DFT results

Formula	Space group	Method	Cell volume per atom [Å³ per atom]
cubic CdLaLi2	#225	RPBE+D3	24